First-principles data

According to r²SCAN+rVV10, the reaction Ge-Ge + CH3OH → Ge-OCH3 + H-Ge of one molecule with one Ge-Ge bond in amorphous phase of GeSe (at one 2.52 Å bond picked for a low transition state and for a low product, with the attacked Ge bonded to 3 Se and 1 Ge, and the leaving Ge to 2 Se and 2 Ge at angles of 96°, 102° and 140° to the bond, in the product) (remark: a learned potential made the glass) has an interatomic distance between the attacked and leaving germanium atoms of 3.97 Å, a distance of the molecule's oxygen atom from the attacked germanium atom of 1.80 Å, an O–H distance (O from the molecule, H the transferred atom) of 2.50 Å and a distance between the leaving-group germanium and the transferring hydrogen of 1.54 Å.